crystal; symmetry; system; theory; remark; result
amorphous InGaZnO4 of low density (5.53 g/cm³); -; "O atom (bonded to 1 In, 1 Ga and 1 Zn; 3.34 Å from the defect) at an O vacancy with one H 2.5 Å away (charge -1; as H on metal; the missing O was bonded to 4 In; the metals nearest to the vacant site are In at 1.9 Å, In at 2.0 Å, In at 2.5 Å, In at 2.7 Å and Ga at 3.6 Å)"; HSE06 on r²SCAN geometries; "such values missed their lab check; a learned potential made the glass; metals trap two of the electrons, and in HSE06 such forms are almost never as stable as charge +1; includes a lasting rearrangement of the glass"; ¹⁷O quadrupole coupling constant (C_Q) 5.69 MHz
the gas-phase protolysis Rh(CH2CHCH2)(CO)2 + CH3C(O)OH → Rh(CH3C(O)O)(CO)2 + CH3CHCH2; -; -; PBE0-D3(BJ)//ωB97X-D3(BJ); the same calculation in ωB97M-V missed its lab check on transition metals' reaction enthalpies; reaction enthalpy ΔHr (298 K) -2.7 kJ mol⁻¹
Sn(CH3)2(OH)2···H2O precursor complex on the gas-phase protolysis pathway to Sn(CH3)(OH)3 + CH4; -; multiplicity: singlet; PW6B95-D3(BJ)//ωB97X-D3(BJ); not checked against measurements; enthalpy at 298 K with respect to the infinitely separated reactants -31.4 kJ mol⁻¹
wurtzite gallium(III) nitride; -; complex of a Be-on-Ga substitution and a Ga vacancy, charge -2, spin 1, about C1 symmetry, nucleus: Be with 4 N at 1.76 to 1.82 Å, part of the defect, 1.76 Å from the atom with the most spin; DFT-HSE06; -; "A_iso(⁹Be) 2.26 MHz; dipolar hyperfine coupling constant T of ⁹Be (A∥ = a_iso + 2T) -0.59 MHz; e²qQ/h (⁹Be) 0.17 MHz; Voronoi spin population of the atom -0.005 electrons; atomic s spin population ρs (PAW sphere) -0.003 electrons; PAW-sphere p spin population of the atom -0.007 electrons"
Zn on Al's site near the interface of amorphous Al2O3 on amorphous InGaZnO4; -; 2.0 Å into the amorphous Al2O3 from interface 2, at a site bonded to 4 O, Fermi level at the VBM of amorphous InGaZnO4, against hcp Zn and fcc Al; DFT-HSE06; "one site in one model; a hybrid's energy for a metal is a doubtful reference; not checked against measurements"; "defect formation energy in charge state 0 6.29 eV; defect formation energy in charge state -1 7.24 eV"
(101) surface of α-cristobalite SiO2 with 4.9 Q³ silanols/nm²; -; "band of the O-H stretch of hydrogen-bonded OH bonded to Si (the lower in wavenumber of 2 such; one mode per cell) at the reacting site before the step O-Ru(C5H5)(CO)2* + H2O → O-Ru(OH)(CO)2* + CpH (earlier: RuCpEt(CO)2 binds at O-H and loses Et as C2H6), cell area 1.6 nm²"; r²SCAN+rVV10; -; "mean length of the bonds involved in the stretch 0.980 Å; Cartesian interatomic force constant along the bond 42.2 eV/Å²; d(H···O) 2.02 Å"
Al2O3 on As-terminated In0.5Ga0.5As(001); -; "added F atom (bonded to 1 Al at 1.77 Å; 0.5 Å into the amorphous Al2O3 from the interface) at an As dangling bond (backed by one Al, one Ga and one In) with added F (charge -2; 0.1 Å into the In0.5Ga0.5As from the interface) in a stack"; PBEsol ΔSCF on HSE06 geometries; "atoms' shifts narrowly missed their lab check; one small model of the interface; the alloy is an ordered stand-in; the passivant doesn't stay bonded at the defect; the defect has rebonded away from its first site"; F 1s line position on the binding-energy scale (In0.5Ga0.5As VBM at zero, calibrated to one measured line) 684.78 eV
CHOH(ads) → COH(ads) + H(ads) on HfN(100) with mixed Hf/N termination; -; -; RPBE//rev-vdW-DF2; -; ETS − EIS, with the adsorbed reactant as initial state 1.34 eV
SiHF* dissociation to SiF* + H* at the (100) surface of iridium; -; -; RPBE//rev-vdW-DF2; not checked against measurements; reaction energy at infinite separation of the adsorbed species -1.58 eV
a Ge dangling bond (backed by two Si and one Ge) with B in place of the Ge near the interface of SiO2 on relaxed Si0.5Ge0.5(001); -; 0.9 Å into the Si0.5Ge0.5 from interface 1; DFT-HSE06; "one site in one model; not checked against measurements"; passivation reaction energy (negative if exothermic) exchanging atoms with α-rhombohedral B and Ge (Fermi level at mid-gap of Si0.5Ge0.5) 0.95 eV
IrSi (iridium monosilicide); No. 62; P trapped at a vacancy of Ir, P with 5 Ir neighbors, one Si vacates its site to form the antisite Si_Ir, incl. vacancy formation, μ_P from the PH3/H2 couple, μ_Ir from pure Ir; DFT-r2SCAN; not checked against measurements; "dissolution energy neglecting zero-point vibrations 1.98 eV; zero-point-corrected energy of solution ΔE_sol 1.80 eV"
first intermediate in the aqueous oxidation of the Si-H bond of Si(SiH3)2(OH)-H (a cluster model of silicon) by H2O2 with HCl; -; "3 further explicit waters, etchant at 1 mol/L, its parts already together, multistep oxidation; at this point: adduct"; B3LYP-D4/C-PCM; -; length of the Si–H bond to the leaving group 1.468 Å